| Compound | Space group | System | Functional | Result |
|---|---|---|---|---|
| Ti₂TaMo₂ | No. 166 | - | r2SCAN meta-GGA | DOS within ~0.4 eV of E_F 1.042 states/eV per atom |
| ordered In₀.₁₂₅Ga₀.₃₇₅Al₀.₅P | No. 160 | neutral Ga-on-Al antisite defect (Ga_{Al}) (site 1 of 4), 48-atom simulation cell | r2SCAN meta-GGA | calculated maximum gap around the Fermi energy 1.503 eV; calculated E_LUMO − E_HOMO 1.503 eV |
| Pt₂CuGa₃ | No. 167 | neutral Pt vacancy (V_{Pt}), 24-atom simulation cell | DFT (PBEsol) | DOS within ~0.4 eV of E_F 0.375 states/eV per atom |
| SrRhGe3 | I4mm | (100) surface, 4.4 Å film | r²SCAN+SOC | work function Φ 3.87 eV |
| Co2Pd3Ni | P1 | - | r2SCAN meta-GGA | DOS within ~0.4 eV of E_F 0.875 states/eV per atom; spin polarization near E_F -67.12 %; max. atomic spin moment m_s 2.160 μ_B |
| CrFeSi(110) surface | No. 216 | 16.8 Å thin film | DFT (PBEsol) | work function Φ 4.73 eV |
| Co₃AgCu₂ | No. 8 | Ru substituting for Co (Ru_{Co}) (next to 4 Ag, 5 Co and 3 Cu), 1-in-18 replacement | r2SCAN meta-GGA | substitutional energy 0.49 eV |
| Pt₂NiCu₃ | No. 141 | - | r²SCAN+rVV10 | DOS within ~0.4 eV of E_F 0.836 states/eV per atom |